Compound, Space group, Case, Functional, Remark, Result
Fm-3m NaF(100) on I-42d AgGaSe2(110), -, -, r²SCAN+rVV10, -, work of separation 0.240 J/m²; shortest distance across 1.90 Å; interface dipole -1.47 eV
LuB3, Pmc21, -, r²SCAN, -, net moment 0.00 μB/atom
ZnPS3 on BiOI, -, -, r²SCAN+rVV10 with HSE06 band edges, this method failed a lab check: barrier for holes, hole barrier from the lower sheet into the upper 0.00617 eV
Y-Ti-Rh compound YTi2Rh2, I4/mmm, -, GGA-PBEsol, -, theoretical band gap 0.00 eV
Cu(100) [Fm-3m] contact on HfO2(001) [P42/nmc], -, -, r²SCAN+rVV10 with HSE06 band edges, this method failed a lab check: a barrier's change between two metals on one substrate, electron barrier 1.55 eV; hole barrier 4.76 eV
YNi2Si2 (yttrium nickel silicide), I4/mmm, partner: Mg(0001), r²SCAN+rVV10, -, work of adhesion to Mg(0001) by r2SCAN+rVV10 2.14 J/m²
"Fm-3m CdF2(110) on I-42d CuBSe2(101), fit 2", -, -, r²SCAN+rVV10, -, work of separation 0.768 J/m²; shortest distance across 1.96 Å; interface dipole -0.358 eV
TiTa3Fe4Sb4, P-43m, -, r²SCAN, -, net moment 0.00 μB/atom